Computed values

* C10H14O3 (P21, no. 4): r2SCAN+rVV10 shortest H–O bond length 1.02 Å, shortest C–H bond length 1.09 Å, shortest C–O bond length 1.25 Å, C–C nearest-neighbor distance 1.37 Å
* CoRu5Ir6 (Immm, no. 71): r²SCAN Ru–Ru nearest-neighbor distance 2.66 Å, shortest Ru–Ir bond length 2.67 Å, shortest Co–Ir bond length 2.68 Å, Ir–Ir nearest-neighbor distance 2.68 Å